Relaxed structures from a DFT study of CuCl adsorbed on Al-terminated θ-CuAl2(001) precovered with 6.2 C2H5 per nm²

They can include metastable forms and reference structures, such as a clean host or a free molecule. Learned potentials proposed many of the starting structures, and made any amorphous part.

A slab (Al64C18ClCu25H45), relaxed in rev-vdW-DF2 with the first 48 atoms held:
153
Lattice="12.0884 0 0 0 12.0884 0 0 0 27.5" pbc="T T F"
Al 3.979 0.957 6
Al 10.023 0.957 6
Al 0.957 2.065 6
Al 7.001 2.065 6
Al 5.088 3.979 6
Al 11.132 3.979 6
Al 2.065 5.088 6
Al 8.11 5.088 6
Al 3.979 7.001 6
Al 10.023 7.001 6
Al 0.957 8.11 6
Al 7.001 8.11 6
Al 5.088 10.023 6
Al 11.132 10.023 6
Al 2.065 11.132 6
Al 8.11 11.132 6
Cu 0 0 7.218
Cu 6.044 0 7.218
Cu 3.022 3.022 7.218
Cu 9.066 3.022 7.218
Cu 0 6.044 7.218
Cu 6.044 6.044 7.218
Cu 3.022 9.066 7.218
Cu 9.066 9.066 7.218
Al 2.065 0.957 8.435
Al 8.11 0.957 8.435
Al 5.088 2.065 8.435
Al 11.132 2.065 8.435
Al 0.957 3.979 8.435
Al 7.001 3.979 8.435
Al 3.979 5.088 8.435
Al 10.023 5.088 8.435
Al 2.065 7.001 8.435
Al 8.11 7.001 8.435
Al 5.088 8.11 8.435
Al 11.132 8.11 8.435
Al 0.957 10.023 8.435
Al 7.001 10.023 8.435
Al 3.979 11.132 8.435
Al 10.023 11.132 8.435
Cu 0 0 9.653
Cu 6.044 0 9.653
Cu 3.022 3.022 9.653
Cu 9.066 3.022 9.653
Cu 0 6.044 9.653
Cu 6.044 6.044 9.653
Cu 3.022 9.066 9.653
Cu 9.066 9.066 9.653
Al 0.877 2.112 10.734
Al 3.98 0.947 10.79
Al 5.128 3.897 10.811
Al 8.109 5.036 10.791
Al 2.041 5.112 10.842
Al 3.95 7.018 10.845
Al 10.031 6.994 10.801
Al 6.935 8.168 10.762
Al 2.056 11.091 10.81
Al 8.123 11.176 10.769
Al 10.057 1.018 10.876
Al 7.05 2.001 10.912
Al 11.049 4.031 10.906
Al 11.182 9.96 10.857
Al 5.01 10.074 10.873
Al 0.982 8.078 11.008
Cu 6.011 6.047 12.024
Cu 3.009 2.998 12.067
Cu 9.053 9.024 12.091
Cu 12.085 12.067 12.107
Cu 5.976 0.019 12.165
Cu 12.045 6.051 12.2
Cu 3.036 9.044 12.235
Cu 9.079 2.995 12.269
Al 2.21 0.811 12.928
Al 9.82 11.27 12.923
Al 0.793 3.728 12.979
Al 3.874 5.123 13.03
Al 8.186 6.709 12.958
Al 6.904 9.912 12.977
Al 6.864 3.789 13.154
Al 5.081 7.988 13.368
Al 7.866 1.055 13.539
Al 4.778 1.889 13.531
Al 1.97 7.021 13.497
Al 10.626 7.688 13.529
Al 1.266 10.271 13.467
Al 4.275 10.92 13.629
Al 11.076 1.775 13.668
Al 10.174 4.835 13.669
Cu 6.214 5.669 14.422
H 11.553 10.796 15.111
H 2.182 2.49 15.321
H 8.116 8.562 15.262
C 0.547 10.695 15.309
H 0.897 11.745 15.324
H 4.555 3.45 15.448
C 7.602 0.709 15.514
C 4.361 2.361 15.464
H 11.648 4.002 15.513
H 11.566 5.734 15.489
C 1.823 7.025 15.504
C 10.266 8.178 15.459
H 7.452 10.623 15.485
H 6.889 3.305 15.585
C 10.932 4.836 15.556
Cl 5.253 7.471 15.591
H 10.537 9.236 15.573
H 3.493 9.618 15.594
C 3.943 10.626 15.595
H 6.524 0.804 15.693
C 10.762 1.565 15.658
C 7.062 4.384 15.726
H 8.151 4.524 15.655
H 9.105 11.194 15.733
H 10.302 0.576 15.788
H 9.947 2.288 15.829
H 1.66 4.853 15.786
H 0.788 7.277 15.774
H 3.096 11.312 15.755
H 8.494 6.94 15.853
H 2.445 7.85 15.887
C 8.814 7.992 15.898
C 2.962 2.12 16.009
H 3.302 5.49 16
C 8.051 11.413 15.972
H 8.09 1.497 16.107
H 10.93 7.613 16.13
H 2.764 1.052 16.183
H 5.11 1.943 16.154
C 2.236 5.711 16.17
H 0.49 0.949 16.725
H 0.268 2.698 16.693
H 5.732 10.035 16.707
C 0.768 10.082 16.689
C 11.82 1.741 16.751
H 0.373 9.064 16.77
C 4.897 10.742 16.779
C 10.248 4.821 16.923
H 8.652 8.341 16.935
H 5.315 11.754 16.88
H 2.801 2.637 16.972
H 1.829 10.044 16.965
H 9.664 3.905 17.097
C 6.569 4.768 17.125
H 9.57 5.672 17.071
H 7.926 11.27 17.059
H 5.48 4.642 17.23
H 2.08 5.74 17.264
H 6.803 5.814 17.373
H 0.253 10.689 17.455
H 11.349 1.699 17.748
H 11.006 4.871 17.725
H 4.367 10.519 17.722
H 7.048 4.129 17.89

A slab (Al64C18ClCu25H45), relaxed in rev-vdW-DF2 with the first 48 atoms held:
153
Lattice="12.0884 0 0 0 12.0884 0 0 0 27.5" pbc="T T F"
Al 3.979 0.957 6
Al 10.023 0.957 6
Al 0.957 2.065 6
Al 7.001 2.065 6
Al 5.088 3.979 6
Al 11.132 3.979 6
Al 2.065 5.088 6
Al 8.11 5.088 6
Al 3.979 7.001 6
Al 10.023 7.001 6
Al 0.957 8.11 6
Al 7.001 8.11 6
Al 5.088 10.023 6
Al 11.132 10.023 6
Al 2.065 11.132 6
Al 8.11 11.132 6
Cu 0 0 7.218
Cu 6.044 0 7.218
Cu 3.022 3.022 7.218
Cu 9.066 3.022 7.218
Cu 0 6.044 7.218
Cu 6.044 6.044 7.218
Cu 3.022 9.066 7.218
Cu 9.066 9.066 7.218
Al 2.065 0.957 8.435
Al 8.11 0.957 8.435
Al 5.088 2.065 8.435
Al 11.132 2.065 8.435
Al 0.957 3.979 8.435
Al 7.001 3.979 8.435
Al 3.979 5.088 8.435
Al 10.023 5.088 8.435
Al 2.065 7.001 8.435
Al 8.11 7.001 8.435
Al 5.088 8.11 8.435
Al 11.132 8.11 8.435
Al 0.957 10.023 8.435
Al 7.001 10.023 8.435
Al 3.979 11.132 8.435
Al 10.023 11.132 8.435
Cu 0 0 9.653
Cu 6.044 0 9.653
Cu 3.022 3.022 9.653
Cu 9.066 3.022 9.653
Cu 0 6.044 9.653
Cu 6.044 6.044 9.653
Cu 3.022 9.066 9.653
Cu 9.066 9.066 9.653
Al 2.094 11.183 10.746
Al 10.001 0.884 10.777
Al 6.917 2.086 10.77
Al 11.215 3.94 10.767
Al 8.114 5.165 10.846
Al 3.978 6.979 10.768
Al 0.894 8.154 10.761
Al 5.144 9.958 10.844
Al 8.066 11.059 10.848
Al 4.018 1.025 10.896
Al 1.03 2.024 10.906
Al 5.017 4.024 10.896
Al 2.061 5.035 10.863
Al 10.057 7.069 10.942
Al 11.073 10.056 10.901
Al 7.04 8.078 11.037
Cu 9.058 3.014 11.986
Cu 0.006 0.009 12.111
Cu 0.019 6.032 12.093
Cu 3.029 9.045 12.059
Cu 6.048 12.063 12.118
Cu 6.027 6.035 12.175
Cu 3.015 3.044 12.267
Cu 9.089 9.069 12.255
Al 3.778 11.258 12.93
Al 8.267 0.908 13.021
Al 11.229 2.18 13.025
Al 6.869 3.767 13.026
Al 10.021 5.092 13.032
Al 2.147 6.832 12.957
Al 0.884 9.909 12.989
Al 4.644 7.689 13.441
Al 1.873 1.086 13.543
Al 8.115 6.971 13.502
Al 11.143 7.958 13.536
Al 4.941 1.838 13.597
Al 1.008 4.112 13.582
Al 4.234 4.858 13.644
Al 7.414 10.517 13.553
Al 10.252 11.042 13.573
Cu 9.09 3 14.329
H 4.706 9.578 15.127
H 11.58 5.057 15.247
H 7.511 5.287 15.165
H 5.184 0.06 15.344
H 11.012 0.504 15.264
H 6.571 1.121 15.259
C 7.487 6.384 15.338
H 6.416 6.635 15.307
C 4.526 8.498 15.277
H 2.343 8.642 15.297
C 5.472 1.123 15.416
C 0.548 4.778 15.438
H 7.116 8.826 15.37
C 7.433 9.876 15.442
C 10.867 11.506 15.437
C 10.809 7.787 15.509
H 11.884 11.093 15.51
C 1.808 1.027 15.553
C 3.973 4.549 15.618
H 1.068 5.744 15.566
H 8.528 9.817 15.568
H 3.841 3.458 15.7
H 10.484 6.755 15.709
H 9.909 8.406 15.664
H 2.962 4.963 15.754
H 1.74 10.929 15.779
H 0.783 1.253 15.879
H 2.428 1.864 15.911
H 5.324 8.15 15.947
C 3.169 8.291 15.939
H 3.349 11.616 15.999
H 2.981 7.229 16.163
C 2.28 11.802 16.18
H 0.202 9.188 16.334
Cl 8.966 2.934 16.45
H 0.629 7.48 16.531
C 11.877 8.186 16.526
H 12.038 3.078 16.669
C 0.587 3.971 16.732
H 5.895 4.668 16.671
C 8.04 6.646 16.738
H 5.734 10.519 16.68
C 6.832 10.525 16.686
C 5.202 1.651 16.819
C 4.866 5.04 16.754
H 4.917 6.137 16.796
C 10.143 11.348 16.768
H 7.153 11.566 16.806
H 9.192 11.897 16.774
H 8.983 6.109 16.909
H 8.214 7.713 16.941
H 3.087 8.846 16.89
H 4.133 1.779 17.04
H 5.706 2.61 16.986
H 1.604 3.65 17
H 9.943 10.298 17.027
H 2.129 11.794 17.275
H 7.33 6.28 17.498
H 11.461 8.198 17.548
H 5.6 0.95 17.573
H 0.2 4.576 17.57
H 7.151 9.977 17.591
H 10.756 11.77 17.584
H 4.471 4.7 17.727

A slab (Al64C18ClCu25H45), relaxed in rev-vdW-DF2 with the first 48 atoms held:
153
Lattice="12.0884 0 0 0 12.0884 0 0 0 27.5" pbc="T T F"
Al 3.979 0.957 6
Al 10.023 0.957 6
Al 0.957 2.065 6
Al 7.001 2.065 6
Al 5.088 3.979 6
Al 11.132 3.979 6
Al 2.065 5.088 6
Al 8.11 5.088 6
Al 3.979 7.001 6
Al 10.023 7.001 6
Al 0.957 8.11 6
Al 7.001 8.11 6
Al 5.088 10.023 6
Al 11.132 10.023 6
Al 2.065 11.132 6
Al 8.11 11.132 6
Cu 0 0 7.218
Cu 6.044 0 7.218
Cu 3.022 3.022 7.218
Cu 9.066 3.022 7.218
Cu 0 6.044 7.218
Cu 6.044 6.044 7.218
Cu 3.022 9.066 7.218
Cu 9.066 9.066 7.218
Al 2.065 0.957 8.435
Al 8.11 0.957 8.435
Al 5.088 2.065 8.435
Al 11.132 2.065 8.435
Al 0.957 3.979 8.435
Al 7.001 3.979 8.435
Al 3.979 5.088 8.435
Al 10.023 5.088 8.435
Al 2.065 7.001 8.435
Al 8.11 7.001 8.435
Al 5.088 8.11 8.435
Al 11.132 8.11 8.435
Al 0.957 10.023 8.435
Al 7.001 10.023 8.435
Al 3.979 11.132 8.435
Al 10.023 11.132 8.435
Cu 0 0 9.653
Cu 6.044 0 9.653
Cu 3.022 3.022 9.653
Cu 9.066 3.022 9.653
Cu 0 6.044 9.653
Cu 6.044 6.044 9.653
Cu 3.022 9.066 9.653
Cu 9.066 9.066 9.653
Al 6.94 2.11 10.747
Al 10.002 0.927 10.766
Al 2.036 5.027 10.827
Al 8.111 5.093 10.836
Al 3.943 6.918 10.813
Al 10.012 6.982 10.836
Al 0.932 8.117 10.784
Al 7.034 8.096 10.838
Al 5.112 10.035 10.789
Al 2.121 11.202 10.765
Al 4.037 1.034 10.901
Al 0.951 2.091 10.874
Al 11.162 3.944 10.871
Al 5.032 4.045 10.872
Al 11.091 10.058 10.859
Al 8.083 11.073 10.875
Cu 3.015 9.023 12.004
Cu 12.056 0.04 12.135
Cu 9.072 3.008 12.101
Cu 0.052 6.02 12.134
Cu 6.067 6.087 12.142
Cu 3.049 3.05 12.187
Cu 9.022 9.043 12.23
Cu 6.001 12.063 12.167
Al 8.186 0.791 12.912
Al 2.162 0.843 13.027
Al 6.832 3.778 12.977
Al 9.944 5.162 13.021
Al 11.26 8.197 12.981
Al 5.207 8.358 12.955
Al 1.02 10.077 13.076
Al 2.133 7.012 13.261
Al 4.034 11.092 13.402
Al 10.641 1.576 13.479
Al 1.402 4.41 13.525
Al 4.166 5.042 13.537
Al 4.938 1.897 13.59
Al 7.151 10.251 13.644
Al 10.262 10.853 13.554
Al 7.65 7.385 13.671
Cu 3.137 9.177 14.391
C 9.865 5.442 14.992
H 11.66 6.652 15.219
H 10.364 4.502 15.286
H 5.91 5.193 15.345
H 4.884 6.602 15.26
H 6.432 11.92 15.3
H 8.156 11.859 15.337
C 10.891 1.966 15.414
H 1.417 2.693 15.402
H 11.474 2.892 15.427
C 1.539 3.792 15.441
H 8.844 5.356 15.387
C 4.852 5.502 15.398
H 10.148 7.588 15.351
H 2.628 3.937 15.536
C 7.267 11.216 15.451
C 4.79 1.848 15.607
C 10.624 6.618 15.587
Cl 2.021 7.551 15.569
C 10.473 10.607 15.55
H 4.832 11.096 15.557
C 7.47 7.69 15.677
H 6.44 8.091 15.679
C 4.028 10.367 15.748
H 0.459 11.269 15.744
H 11.556 1.199 15.846
H 3.934 2.512 15.813
H 8.881 2.78 15.759
H 8.106 8.578 15.825
H 9.869 9.727 15.829
H 0.248 9.516 15.897
H 4.469 0.863 15.97
H 6.4 3.281 16.038
H 9.967 11.47 16.008
C 11.874 10.486 16.132
H 4.583 9.504 16.161
H 6.852 1.596 16.294
C 9.631 2.148 16.26
C 6.023 2.308 16.389
H 2.506 11.804 16.39
H 9.14 1.19 16.483
H 11.879 4.237 16.72
C 0.882 4.367 16.697
H 10.698 6.568 16.688
C 4.293 5.22 16.791
H 1.079 5.441 16.802
H 7.183 5.783 16.764
C 3.073 10.947 16.787
H 3.298 5.659 16.924
C 7.622 6.781 16.901
C 7.235 10.706 16.894
H 4.221 4.148 17.019
H 6.418 9.996 17.081
H 2.346 10.198 17.129
H 9.859 2.623 17.232
H 8.67 6.646 17.192
H 8.172 10.21 17.18
H 11.877 10.586 17.233
H 5.807 2.414 17.467
H 1.28 3.87 17.598
H 4.945 5.666 17.562
H 7.096 11.552 17.591
H 3.627 11.306 17.673
H 7.111 7.236 17.767

A slab (Al64C18ClCu25H45), relaxed in rev-vdW-DF2 with the first 48 atoms held:
153
Lattice="12.0884 0 0 0 12.0884 0 0 0 27.5" pbc="T T F"
Al 3.979 0.957 6
Al 10.023 0.957 6
Al 0.957 2.065 6
Al 7.001 2.065 6
Al 5.088 3.979 6
Al 11.132 3.979 6
Al 2.065 5.088 6
Al 8.11 5.088 6
Al 3.979 7.001 6
Al 10.023 7.001 6
Al 0.957 8.11 6
Al 7.001 8.11 6
Al 5.088 10.023 6
Al 11.132 10.023 6
Al 2.065 11.132 6
Al 8.11 11.132 6
Cu 0 0 7.218
Cu 6.044 0 7.218
Cu 3.022 3.022 7.218
Cu 9.066 3.022 7.218
Cu 0 6.044 7.218
Cu 6.044 6.044 7.218
Cu 3.022 9.066 7.218
Cu 9.066 9.066 7.218
Al 2.065 0.957 8.435
Al 8.11 0.957 8.435
Al 5.088 2.065 8.435
Al 11.132 2.065 8.435
Al 0.957 3.979 8.435
Al 7.001 3.979 8.435
Al 3.979 5.088 8.435
Al 10.023 5.088 8.435
Al 2.065 7.001 8.435
Al 8.11 7.001 8.435
Al 5.088 8.11 8.435
Al 11.132 8.11 8.435
Al 0.957 10.023 8.435
Al 7.001 10.023 8.435
Al 3.979 11.132 8.435
Al 10.023 11.132 8.435
Cu 0 0 9.653
Cu 6.044 0 9.653
Cu 3.022 3.022 9.653
Cu 9.066 3.022 9.653
Cu 0 6.044 9.653
Cu 6.044 6.044 9.653
Cu 3.022 9.066 9.653
Cu 9.066 9.066 9.653
Al 0.874 2.104 10.728
Al 3.977 0.945 10.807
Al 5.135 3.898 10.794
Al 8.118 5.044 10.788
Al 2.054 5.123 10.835
Al 10.035 6.998 10.798
Al 6.928 8.173 10.761
Al 2.043 11.079 10.827
Al 8.12 11.177 10.767
Al 10.063 1.006 10.879
Al 7.053 1.997 10.915
Al 11.055 4.026 10.894
Al 3.96 7.036 10.869
Al 11.18 9.954 10.855
Al 5.002 10.095 10.899
Al 1 8.078 11.025
Cu 3.001 3.006 12.049
Cu 6.028 6.043 12.029
Cu 9.044 9.029 12.081
Cu 0.001 12.037 12.131
Cu 5.972 0.038 12.187
Cu 12.051 6.051 12.183
Cu 9.084 2.995 12.255
Cu 3.051 9.065 12.254
Al 2.196 0.854 12.942
Al 9.805 11.262 12.942
Al 0.793 3.729 12.958
Al 3.916 5.097 13.023
Al 8.188 6.718 12.974
Al 6.901 9.927 12.983
Al 6.887 3.801 13.125
Al 5.109 7.987 13.363
Al 4.822 2 13.492
Al 2.024 6.936 13.465
Al 10.637 7.707 13.494
Al 7.868 1.067 13.573
Al 11.017 1.787 13.613
Al 10.187 4.842 13.641
Al 1.399 10.382 13.584
Al 4.215 11.059 13.704
Cu 6.279 5.641 14.449
H 2.609 3.657 15.247
H 8.226 8.782 15.253
H 11.849 11.042 15.338
C 4.177 2.138 15.416
H 11.535 5.847 15.428
C 1.771 7.374 15.396
C 10.361 8.302 15.407
H 11.737 4.126 15.494
C 10.963 4.909 15.514
H 0.77 7.823 15.46
H 10.694 9.351 15.468
C 0.825 10.786 15.481
H 1.326 11.77 15.527
C 7.669 0.881 15.574
H 3.463 1.318 15.585
C 11.012 1.58 15.627
Cl 5.236 7.39 15.574
H 2.467 8.214 15.555
H 1.135 1.785 15.72
H 8.081 4.208 15.677
H 4.204 4.314 15.667
H 3.751 9.677 15.708
H 5.447 10.051 15.694
C 4.454 10.526 15.652
H 7.389 10.806 15.696
H 10.651 0.565 15.843
H 6.622 1.093 15.825
H 6.539 3.361 15.755
C 3.529 3.453 15.821
C 6.999 4.357 15.819
H 8.547 7.158 15.868
C 8.913 8.197 15.885
H 9.076 11.303 15.881
H 10.229 2.254 16.002
H 8.268 1.667 16.06
H 5.02 1.935 16.092
H 11.01 7.728 16.087
C 8.037 11.592 16.118
C 0.245 1.842 16.372
H 1.376 5.441 16.374
C 1.968 6.356 16.518
H 3.022 6.06 16.601
H 0.266 2.841 16.83
C 1.007 10.105 16.835
H 3.244 3.461 16.888
C 10.257 4.888 16.868
H 8.794 8.572 16.918
C 4.285 11.367 16.919
H 5.069 0.04 17.019
H 9.507 5.684 16.963
H 0.368 9.221 16.953
H 2.041 9.79 17.025
H 3.314 11.881 16.974
H 9.744 3.935 17.067
H 0.402 1.118 17.187
C 6.72 4.938 17.209
H 7.927 11.536 17.216
H 7.153 5.94 17.345
H 5.642 5.02 17.411
H 1.673 6.784 17.493
H 0.731 10.809 17.642
H 10.988 5.034 17.684
H 4.354 10.716 17.808
H 7.152 4.283 17.988

A slab (Al64C18ClCu25H45), relaxed in rev-vdW-DF2 with the first 48 atoms held:
153
Lattice="12.0884 0 0 0 12.0884 0 0 0 27.5" pbc="T T F"
Al 3.979 0.957 6
Al 10.023 0.957 6
Al 0.957 2.065 6
Al 7.001 2.065 6
Al 5.088 3.979 6
Al 11.132 3.979 6
Al 2.065 5.088 6
Al 8.11 5.088 6
Al 3.979 7.001 6
Al 10.023 7.001 6
Al 0.957 8.11 6
Al 7.001 8.11 6
Al 5.088 10.023 6
Al 11.132 10.023 6
Al 2.065 11.132 6
Al 8.11 11.132 6
Cu 0 0 7.218
Cu 6.044 0 7.218
Cu 3.022 3.022 7.218
Cu 9.066 3.022 7.218
Cu 0 6.044 7.218
Cu 6.044 6.044 7.218
Cu 3.022 9.066 7.218
Cu 9.066 9.066 7.218
Al 2.065 0.957 8.435
Al 8.11 0.957 8.435
Al 5.088 2.065 8.435
Al 11.132 2.065 8.435
Al 0.957 3.979 8.435
Al 7.001 3.979 8.435
Al 3.979 5.088 8.435
Al 10.023 5.088 8.435
Al 2.065 7.001 8.435
Al 8.11 7.001 8.435
Al 5.088 8.11 8.435
Al 11.132 8.11 8.435
Al 0.957 10.023 8.435
Al 7.001 10.023 8.435
Al 3.979 11.132 8.435
Al 10.023 11.132 8.435
Cu 0 0 9.653
Cu 6.044 0 9.653
Cu 3.022 3.022 9.653
Cu 9.066 3.022 9.653
Cu 0 6.044 9.653
Cu 6.044 6.044 9.653
Cu 3.022 9.066 9.653
Cu 9.066 9.066 9.653
Al 2.101 11.191 10.739
Al 9.998 0.886 10.775
Al 6.917 2.086 10.768
Al 11.206 3.943 10.769
Al 3.987 6.989 10.789
Al 0.893 8.145 10.766
Al 5.146 9.957 10.836
Al 4.026 1.028 10.902
Al 1.026 2.031 10.904
Al 5.018 4.031 10.894
Al 2.065 5.034 10.851
Al 8.104 5.164 10.863
Al 10.056 7.055 10.925
Al 11.079 10.053 10.887
Al 8.067 11.058 10.851
Al 7.038 8.081 11.017
Cu 9.053 3.016 11.99
Cu 12.086 0.014 12.106
Cu 0.022 6.011 12.094
Cu 3.032 9.03 12.057
Cu 6.061 12.056 12.128
Cu 6.009 6.048 12.189
Cu 9.101 9.072 12.245
Cu 3.023 3.04 12.264
Al 3.791 11.246 12.916
Al 8.278 0.903 13.026
Al 11.229 2.184 13.031
Al 6.856 3.751 13.024
Al 2.146 6.799 12.961
Al 0.887 9.916 12.955
Al 10.029 5.086 13.058
Al 8.132 6.997 13.444
Al 1.887 1.066 13.509
Al 4.6 7.652 13.534
Al 11.108 7.939 13.491
Al 4.933 1.829 13.622
Al 1.036 4.089 13.595
Al 7.46 10.513 13.575
Al 10.276 11.029 13.591
Al 4.238 4.825 13.672
Cu 9.081 3 14.333
H 3.268 9.017 15.035
H 7.296 5.403 15.082
H 4.902 9.646 15.1
C 4.314 8.718 15.228
H 5.202 0.007 15.266
H 10.919 0.511 15.317
H 6.536 1.132 15.317
H 11.661 5.021 15.282
C 7.49 6.477 15.28
C 5.434 1.073 15.433
H 6.482 6.918 15.376
H 6.996 8.853 15.411
C 1.809 0.992 15.516
C 0.62 4.712 15.474
C 11.173 7.82 15.497
C 7.446 9.854 15.464
H 11.949 11.19 15.454
C 10.894 11.498 15.452
H 1.171 5.654 15.634
H 8.528 9.664 15.585
H 3.645 3.507 15.727
C 4.052 4.531 15.664
H 1.282 7.742 15.673
H 1.828 10.886 15.672
H 0.778 1.205 15.828
H 10.908 6.795 15.788
H 2.413 1.833 15.888
H 3.206 5.188 15.928
H 10.36 8.459 15.875
H 3.376 11.637 16.036
C 0.408 8.224 16.149
H 0.573 9.308 16.09
C 2.291 11.77 16.141
Cl 8.937 2.822 16.447
H 6.083 4.152 16.423
H 9.172 5.992 16.579
C 8.247 6.585 16.598
H 12.072 2.992 16.666
C 5.172 4.71 16.683
C 4.418 8.208 16.663
H 5.822 10.624 16.715
C 6.92 10.588 16.694
C 0.629 3.878 16.752
H 5.456 5.761 16.785
H 3.808 7.306 16.815
C 10.273 11.219 16.815
H 7.278 11.623 16.756
C 5.086 1.467 16.868
H 8.507 7.622 16.854
H 9.301 11.714 16.922
H 4.048 1.802 17.004
H 1.639 3.546 17.032
H 5.45 7.969 16.959
H 10.138 10.146 17.022
H 5.745 2.266 17.224
H 0.437 7.949 17.218
H 2.057 11.721 17.22
H 7.638 6.18 17.425
H 4.051 8.971 17.371
H 5.231 0.611 17.548
H 0.235 4.473 17.594
H 7.242 10.07 17.615
H 10.921 11.62 17.614
H 4.848 4.365 17.68

A slab (Al64C18ClCu25H45), relaxed in rev-vdW-DF2 with the first 48 atoms held:
153
Lattice="12.0884 0 0 0 12.0884 0 0 0 27.5" pbc="T T F"
Al 3.979 0.957 6
Al 10.023 0.957 6
Al 0.957 2.065 6
Al 7.001 2.065 6
Al 5.088 3.979 6
Al 11.132 3.979 6
Al 2.065 5.088 6
Al 8.11 5.088 6
Al 3.979 7.001 6
Al 10.023 7.001 6
Al 0.957 8.11 6
Al 7.001 8.11 6
Al 5.088 10.023 6
Al 11.132 10.023 6
Al 2.065 11.132 6
Al 8.11 11.132 6
Cu 0 0 7.218
Cu 6.044 0 7.218
Cu 3.022 3.022 7.218
Cu 9.066 3.022 7.218
Cu 0 6.044 7.218
Cu 6.044 6.044 7.218
Cu 3.022 9.066 7.218
Cu 9.066 9.066 7.218
Al 2.065 0.957 8.435
Al 8.11 0.957 8.435
Al 5.088 2.065 8.435
Al 11.132 2.065 8.435
Al 0.957 3.979 8.435
Al 7.001 3.979 8.435
Al 3.979 5.088 8.435
Al 10.023 5.088 8.435
Al 2.065 7.001 8.435
Al 8.11 7.001 8.435
Al 5.088 8.11 8.435
Al 11.132 8.11 8.435
Al 0.957 10.023 8.435
Al 7.001 10.023 8.435
Al 3.979 11.132 8.435
Al 10.023 11.132 8.435
Cu 0 0 9.653
Cu 6.044 0 9.653
Cu 3.022 3.022 9.653
Cu 9.066 3.022 9.653
Cu 0 6.044 9.653
Cu 6.044 6.044 9.653
Cu 3.022 9.066 9.653
Cu 9.066 9.066 9.653
Al 0.899 2.076 10.746
Al 3.951 0.912 10.76
Al 5.107 3.935 10.842
Al 11.091 4.009 10.839
Al 8.078 5.023 10.832
Al 2.096 5.134 10.78
Al 10.007 6.945 10.774
Al 6.952 8.113 10.775
Al 5.055 10.048 10.839
Al 11.158 10.008 10.822
Al 8.171 11.176 10.775
Al 10.094 1.014 10.877
Al 7.009 2.077 10.891
Al 4.032 7.065 10.919
Al 1.024 8.088 10.874
Al 2.023 11.054 10.886
Cu 6.046 0.019 12.142
Cu 2.988 2.986 12.072
Cu 0.019 6.022 12.111
Cu 6.065 6.001 12.133
Cu 9.1 9.06 12.078
Cu 9.124 3.047 12.205
Cu 12.037 12.005 12.2
Cu 3.059 9.078 12.264
Al 6.904 9.828 12.927
Al 2.139 0.753 12.967
Al 8.309 0.764 12.978
Al 0.76 3.717 12.972
Al 3.81 5.178 12.957
Al 8.316 6.918 12.985
Al 11.316 8.246 12.979
Al 4.636 1.633 13.41
Al 1.906 7.085 13.497
Al 7.456 4.444 13.557
Al 10.272 4.993 13.589
Al 5.014 7.918 13.594
Al 10.116 10.829 13.587
Al 4.302 10.876 13.578
Al 10.975 1.76 13.672
Al 1.14 10.115 13.658
H 4.98 3.389 15.156
C 4.598 2.362 15.269
H 7.185 2.671 15.346
H 2.511 2.994 15.277
H 11.536 6.188 15.274
H 6.567 7.113 15.307
C 7.467 3.736 15.432
H 5.097 6.184 15.411
C 5.47 7.221 15.445
H 0.412 11.605 15.44
C 10.927 5.287 15.472
C 1.901 7.133 15.507
H 8.602 8.615 15.46
C 9.799 10.452 15.549
C 1.188 10.827 15.55
H 6.695 11.952 15.48
H 8.56 3.712 15.572
H 6.783 10.18 15.553
C 4.752 10.979 15.591
C 10.687 1.77 15.674
H 11.658 4.498 15.705
H 2.613 7.941 15.743
H 10.331 8.331 15.71
H 2.12 11.403 15.696
H 10.008 2.632 15.775
H 3.236 5.419 15.841
H 8.945 11.1 15.81
H 4.224 11.961 15.782
H 5.314 1.85 15.934
C 3.211 2.417 15.904
H 0.926 7.485 15.874
C 6.24 11.06 15.942
H 10.086 0.899 15.976
H 2.764 1.42 16.049
C 9.501 9.014 15.964
H 4.225 10.103 16.043
H 1.526 5.073 16.13
H 10.649 10.84 16.127
C 2.298 5.849 16.232
H 0.462 2.758 16.297
H 9.192 6.206 16.455
C 11.872 1.957 16.626
H 5.741 4.417 16.63
H 0.393 1.05 16.727
C 6.838 4.377 16.669
C 10.042 5.547 16.689
H 0.068 9.308 16.687
H 7.194 5.404 16.818
C 5.211 7.802 16.834
C 0.907 10.007 16.812
H 3.235 2.893 16.9
H 4.149 8.019 17.021
H 5.778 8.725 17.013
H 6.447 11.109 17.024
H 9.633 4.618 17.112
H 9.333 8.923 17.051
H 1.78 9.413 17.119
H 2.446 6.018 17.313
Cu 3.843 11.454 17.446
H 10.618 6.034 17.494
H 11.526 2.223 17.639
H 7.103 3.805 17.575
H 5.522 7.087 17.614
H 0.673 10.67 17.661
Cl 3.105 11.944 19.311
